DFT results

rev-vdW-DF2 run on Se3Y2 (space group No. 62), -1% biaxial strain in the (001) plane finished: volume = 24 Å³/atom
DFT (r2SCAN) run on InN3Sc2 (space group No. 123) finished: lowest optical phonon at the zone centre (negative if imaginary) = 94.65 cm⁻¹
PBE+U run on CdZnS2 (space group R3m) finished: computed smallest direct gap = 1.290 eV
DFT (LDA) run on Ag4KO4Sc (space group No. 119) (remark: doubtful) finished: hole mass (harmonic mean over directions) = 1.796 m_e